## CrCaTeO6 (P-31c, #163)
DFT-r2SCAN results
formation energy per atom: -2.05 eV/atom

## V4FeLi3O12 (C2, #5)
r²SCAN+U results
formation energy per atom: -2.33 eV/atom

## Zn2Si2As3P (C2, #5)
DFT-r2SCAN results
formation energy per atom: -0.31 eV/atom

## WBaN3 (P21/c, #14)
DFT-r2SCAN results
formation energy per atom: -0.79 eV/atom